Rb3NiO2 in No. 136
functional: r2SCAN+rVV10
formation energy: -1.15 eV atom⁻¹

BeMnAl2O6 in No. 31
functional: r2SCAN+U
formation energy: -2.85 eV atom⁻¹

GdMoC2 in No. 194
functional: DFT-r2SCAN
formation energy: -0.23 eV atom⁻¹

NaMgSb in No. 129
functional: DFT-r2SCAN
formation energy: -0.66 eV atom⁻¹